Task: estimate the r2SCAN result for trigonal MgTlO6Br in P-31m.
Answer: volumetric mass density 5.884 g/cm^3, mean nearest-neighbor separation 2.032 Å, lattice constant a 5.326 Å and c lattice constant 9.294 Å

Q: What does r2SCAN give for tetragonal Ba2IrRhTa2F2 in P-4m2?
A: The volumetric mass density is 7.981 g/cm^3, the mean nearest-neighbor separation is 2.605 Å, the lattice constant a is 4.850 Å, the c lattice constant is 8.576 Å and the mean bond length between the Ta site and its 4 nearest neighbours is 2.483 Å.

Task: estimate the HSE06 result for orthorhombic KAsS3 in Immm.
Answer: volumetric mass density 2.376 g/cm^3, mean nearest-neighbor separation 2.406 Å, lattice constant a 7.113 Å, b-axis length 8.649 Å, c lattice constant 9.553 Å and mean bond length between the K site and its 18 nearest neighbours 3.938 Å

Q: What does r2SCAN give for trigonal Cd3Ag2Zn2P4 in P-3m1?
A: The volumetric mass density is 6.343 g/cm^3, the mean nearest-neighbor separation is 2.582 Å, the lattice constant a is 4.126 Å, the c lattice constant is 14.34 Å and the mean bond length between the Cd site and its 12 nearest neighbours is 3.102 Å.

Q: What does HSE06 give for monoclinic Mg2LaTaO6 in C2/m?
A: The volumetric mass density is 5.752 g/cm^3, the mean nearest-neighbor separation is 2.005 Å, the lattice constant a is 10.93 Å, the b-axis length is 5.342 Å, the c lattice constant is 5.200 Å and the lattice angle β of the conventional cell is 117.9 degrees.

Task: estimate the r2SCAN+rVV10 result for trigonal Hf4MoSe5Te5 in P3m1.
Answer: volumetric mass density 7.596 g/cm^3, mean nearest-neighbor separation 2.725 Å, lattice constant a 3.779 Å, c lattice constant 32.57 Å and mean bond length between the Mo site and its 6 nearest neighbours 2.692 Å

Task: estimate the PBEsol result for orthorhombic Cr3SiP in Cmcm.
Answer: volumetric mass density 5.575 g/cm^3, mean nearest-neighbor separation 2.307 Å, lattice constant a 2.908 Å, b-axis length 12.26 Å, c lattice constant 7.186 Å and mean bond length between the Si site and its 6 nearest neighbours 2.501 Å

Q: What does r2SCAN give for orthorhombic AgBiSb2Te4 in Cmmm?
A: The volumetric mass density is 7.327 g/cm^3 and the mean nearest-neighbor separation is 3.067 Å.

Q: What does r2SCAN give for orthorhombic Ti5W in Amm2?
A: The volumetric mass density is 6.943 g/cm^3, the mean nearest-neighbor separation is 2.760 Å, the lattice constant a is 4.468 Å, the b-axis length is 3.244 Å, the c lattice constant is 13.97 Å and the mean bond length between the W site and its 12 nearest neighbours is 2.873 Å.

Task: estimate the PBEsol result for Co6VSi4 in P-6m2.
Answer: volumetric mass density 6.940 g/cm^3, mean nearest-neighbor separation 2.262 Å, lattice constant a 6.451 Å, c lattice constant 3.432 Å and mean bond length between the V site and its 12 nearest neighbours 2.784 Å

Task: estimate the HSE06 result for cubic NaSrHgBi in F-43m ((001) in-plane biaxial strain of -3%).
Answer: volumetric mass density 7.254 g/cm^3, mean nearest-neighbor separation 3.383 Å, shortest Hg–neighbor distance in the first coordination shell 3.383 Å, d_max from Hg to its first coordination shell 3.383 Å and out-of-plane strain normal to (001) 1.751 %

Q: What does r2SCAN give for W2Ni6SiGe3 in I4mm?
A: The volumetric mass density is 10.84 g/cm^3, the mean nearest-neighbor separation is 2.451 Å, the lattice constant a is 3.992 Å, the c lattice constant is 18.56 Å and the mean distance between the Ni site and its first-shell neighbors is 2.653 Å.

Q: What does PBEsol give for cubic TaFeCo4 in F-43m?
A: The volumetric mass density is 11.31 g/cm^3, the mean nearest-neighbor separation is 2.431 Å, the lattice constant a is 6.523 Å and the mean bond length between the Ta site and its 16 nearest neighbours is 2.735 Å.

Task: estimate the r2SCAN result for hexagonal MnAl6Ge2 in P-62m.
Answer: volumetric mass density 4.238 g/cm^3, mean nearest-neighbor separation 2.507 Å, lattice constant a 6.865 Å, c lattice constant 3.476 Å and mean bond length between the Ge site and its 9 nearest neighbours 2.731 Å

Task: estimate the r2SCAN result for orthorhombic RbScGaF7 in Immm.
Answer: volumetric mass density 4.111 g/cm^3, mean nearest-neighbor separation 2.060 Å, lattice constant a 6.357 Å, b-axis length 7.904 Å and c lattice constant 10.71 Å

Task: estimate the rVV10 result for rhombohedral ordered PbS0.5Se0.5 in R3m.
Answer: volumetric mass density 7.378 g/cm^3, mean nearest-neighbor separation 2.947 Å, lattice constant a 4.233 Å, c lattice constant 22.87 Å and mean bond length between the Pb site and its 3 nearest neighbours 2.947 Å

Q: What does r2SCAN give for As2O3 in P-421c?
A: The volumetric mass density is 4.013 g/cm^3, the mean nearest-neighbor separation is 1.804 Å, the lattice constant a is 7.961 Å, the c lattice constant is 5.168 Å and the mean bond length between the As site and its 5 nearest neighbours is 2.237 Å.
Experimentally, As2O3 (amorphous) has a density of 3.7 g/cm³.

Q: What does PBEsol give for monoclinic Ti7MnB8 in Cm?
A: The volumetric mass density is 4.949 g/cm^3, the mean nearest-neighbor separation is 2.033 Å, the lattice constant a is 8.944 Å, the b-axis length is 6.010 Å, the c lattice constant is 5.949 Å and the lattice angle β of the conventional cell is 90.72 degrees.

Q: What does HSE06 give for orthorhombic Mg3ZnSeS2Te in Fmm2?
A: The volumetric mass density is 3.380 g/cm^3, the mean nearest-neighbor separation is 2.485 Å, the lattice constant a is 8.280 Å, the b-axis length is 8.359 Å and the c lattice constant is 23.23 Å.

Q: What does r2SCAN give for monoclinic KTiSe2 in C2/c?
A: The volumetric mass density is 3.287 g/cm^3, the mean nearest-neighbor separation is 2.694 Å, the lattice constant a is 7.864 Å, the b-axis length is 11.61 Å, the c lattice constant is 6.125 Å and the lattice angle β of the conventional cell is 117.7 degrees.

Q: What does r2SCAN give for TaGe in Immm?
A: The volumetric mass density is 12.11 g/cm^3, the mean nearest-neighbor separation is 2.562 Å, the lattice constant a is 3.424 Å, the b-axis length is 5.157 Å, the c lattice constant is 7.876 Å and the minimum nearest-neighbour distance for Ta is 2.671 Å.

Q: What does r2SCAN give for trigonal CsMnVF6 in P-31m?
A: The volumetric mass density is 3.522 g/cm^3, the mean nearest-neighbor separation is 2.117 Å, the lattice constant a is 5.481 Å and the c lattice constant is 12.79 Å.

Q: What does PBEsol give for orthorhombic Na2MgI4 in Cmmm?
A: The volumetric mass density is 3.845 g/cm^3, the mean nearest-neighbor separation is 3.002 Å, the lattice constant a is 9.198 Å, the b-axis length is 12.63 Å, the c lattice constant is 4.297 Å and the mean bond length between the Na site and its 6 nearest neighbours is 3.160 Å.

Task: estimate the r2SCAN result for tetragonal Fe2TeSe6 in P4_2/mnm.
Answer: volumetric mass density 5.646 g/cm^3, mean nearest-neighbor separation 2.435 Å, lattice constant a 6.010 Å, c lattice constant 11.61 Å and mean bond length between the Se site and its 3 nearest neighbours 2.562 Å

Q: What does PBEsol give for triclinic KSeO4 in P-1?
A: The volumetric mass density is 2.877 g/cm^3, the mean nearest-neighbor separation is 1.782 Å, the lattice constant a is 5.304 Å, the b-axis length is 6.086 Å, the c lattice constant is 7.016 Å and the mean bond length between the K site and its 6 nearest neighbours is 2.732 Å.

Task: estimate the r2SCAN result for orthorhombic NiAg3O6 in Cmmm.
Answer: volumetric mass density 6.381 g/cm^3, mean nearest-neighbor separation 1.957 Å, lattice constant a 8.126 Å, b-axis length 10.49 Å, c lattice constant 2.921 Å and mean bond length between the Ag site and its 4 nearest neighbours 2.007 Å

Q: What does r2SCAN give for cubic Pt7Pb in Fm-3m?
A: The volumetric mass density is 20.11 g/cm^3, the mean nearest-neighbor separation is 2.842 Å, the lattice constant a is 8.039 Å and the mean bond length between the Pb site and its 12 nearest neighbours is 2.842 Å.

Q: What does r2SCAN give for Hf2IrRhFe2Ga2 in P-4m2?
A: The volumetric mass density is 13.04 g/cm^3, the mean nearest-neighbor separation is 2.650 Å, the lattice constant a is 4.332 Å, the c lattice constant is 6.128 Å and the mean bond length between the Fe site and its 8 nearest neighbours is 2.653 Å.

Q: What does r2SCAN give for Lu2ScInN in P4/mmm?
A: The volumetric mass density is 8.911 g/cm^3, the mean nearest-neighbor separation is 2.479 Å, the lattice constant a is 4.658 Å, the c lattice constant is 4.498 Å and the mean bond length between the Lu site and its 2 nearest neighbours is 2.329 Å.

Q: What does PBEsol give for tetragonal CoPd4 in I4/m (magnetic moments reversed on every other (001) plane)?
A: The volumetric mass density is 11.59 g/cm^3 and the mean nearest-neighbor separation is 2.678 Å.

Task: estimate the r2SCAN result for MgPd5Cu2 in I4/mmm.
Answer: volumetric mass density 9.970 g/cm^3, mean nearest-neighbor separation 2.652 Å, lattice constant a 3.911 Å, c lattice constant 14.88 Å and mean bond length between the Cu site and its 12 nearest neighbours 2.664 Å

Q: What does r2SCAN give for trigonal TiGe2O6 in P-31m?
A: The volumetric mass density is 5.543 g/cm^3, the mean nearest-neighbor separation is 1.902 Å, the lattice constant a is 4.813 Å, the c lattice constant is 4.318 Å and the mean bond length between the Ti site and its 6 nearest neighbours is 1.992 Å.